Calculations on the Mn_{Ga} defect in β-gallium(III) oxide (#12) (Ga site in a shell of 6 O, mean radius 2.00 Å, charge states 0 and -1 with net moments of 4 μB and 5 μB respectively) with r2SCAN + one-dimensional multiphonon theory with HSE06 coupling (remark: the host also self-traps holes; from an extrapolated curve; other routes probably dominate; such values missed their lab check badly, and real capture can be far faster) yield a direct multiphonon capture cross-section at 300 K (hole capture at charge -1) of 1e-19 cm².

Calculations on CH3I_ads → CH3_ads + I_ads on aluminum-terminated Al3Ti(110) with rev-vdW-DF2 yield a C-I distance in the transition state (breaking bond) of 2.62 Å, a magnitude of the transition state's imaginary frequency (rigid slab) of 336 cm-1, a net Bader charge on the adsorbate in the transition state of -0.43 e and a zero-point correction to the forward barrier of -0.05 eV.